{"formula": "Ta₂AsP", "sg": "P6̄m2", "xc": "GGA-PBEsol", "V/N [Å³/atom]": 16.2}
{"formula": "GaAlN₂", "sg": "P4/mmm", "case": "-1% uniaxial strain along [001]", "xc": "DFT-LDA", "remark": "without LO-TO splitting", "ω_max(Γ) [cm-1]": 701}